DFT results

Within GGA-PBEsol, the neutral Vac(Ti) defect in Ti₂InC MAX phase (calculated in a cell of 32 atoms) is found to have a DOS within ~0.4 eV of EF of 0.505 states/eV per atom.

HgAlInTe4 in C2 was studied in MACE-MPA-0+D3(BJ) (machine-learned potential), where its excess enthalpy over a mechanical mixture of I4̄ HgAl₂Te₄ and I4̄ HgIn₂Te₄ equals -6.947 meV/atom.

rocksalt HfC was studied in WC+SOC, where its calculated band-gap energy equals 0.00 eV.

the (112̄0) ordered Ta₀.₅Nb₀.₅C surface in #166 (d_slab = 6.3 Å) was studied in MACE-MPA-0 (machine-learned potential), where its surface energy equals 2.65 J/m2.

Within revTPSS, a sheet of Ge4STe3 (remark: doubtful) is found to have a conduction band minimum below the vacuum level of 3.38 eV.

A sheet of SnPt₃S₈ in #164 (1 layer thick) was studied in PBE+D3(BJ), where its ionization energy equals 6.14 eV.

The O(N) defect in ordered W₀.₅Mo₀.₅N in #194 (25% O-doped) was studied in GGA-PBEsol, where its a equals 2.831 angstrom, its cell length c equals 13.05 angstrom, its ⟨d⟩ from the doped site to its 6 NNs equals 2.400 angstrom and its relative change in mean atomic volume equals 13.92 %.

the (010) InGa₂Al₃As₆ surface in #8 (d_slab = 18.3 Å) was studied in PET-OMAD-S (machine-learned potential), where its surface energy equals 0.69 J/m2.

Within rev-vdW-DF2, the Br(Te) defect (next to 3 Zr) in ZrTaTe₄ in #164 (25% Br-doped) is found to have a DOS within ~0.4 eV of EF of 0.541 states/eV per atom.

Within WC, the (100) ordered AlP₀.₅As₀.₅ surface in #31 (d_slab = 5.9 Å) (remark: doubtful: it includes the strain energy of another functional's geometry) is found to have a surface energy of 0.95 J/m2.

Within GGA-PBE, CdNi2O4 in Fd-3m (remark: doubtful: it includes the strain energy of another functional's geometry) is found to have an E_f of -0.83 eV/atom.

The neutral Wᵢ defect in WO₃ in #123 (W-rich chemical potentials, 32 atoms per supercell, biaxial ε∥ = -1% in (001)) was studied in GGA-PBEsol (remark: doubtful), where its defect formation enthalpy ΔHf equals 3.24 eV.